Simulation summary

formula  symmetry  case  method  remark  heat of formation [eV per atom]
Cu4In2SnSb  No. 6  -  HSE06  -  0.0
Pb5Sn2Se7  No. 71  ordering with Immm symmetry, 48% of pairs unlike  r²SCAN  -  -0.6
Cs2GeTe2  No. 72  -  GGA-PBEsol  -  -0.7
HfTiFe3P2  No. 160  -  r²SCAN  -  -0.5
Co6Al5Ga3  Pm  Pm order with 50% unlike pairs  r²SCAN  -  -0.3
CoNi3Cu2  P-3m1  -  PET-OMat-S (machine-learned potential)  -  0.0
V3Al2C2N3  No. 160  -  N12  doubtful: it includes the strain energy of another functional's geometry  -0.7
Ti4CrCu3  No. 123  -  r²SCAN  doubtful: it includes the strain energy of another functional's geometry  0.0
LaPtAs  I41md  -  HSE06  -  -1.5
Ba4SbBr5  No. 12  -  SevenNet-l3i5 (machine-learned potential)  -  -2.0
CdZnO2  No. 141  -  GGA-PBEsol  -  -1.2
UPd5Al2  I4/mmm  -  GGA-PBEsol  -  -0.7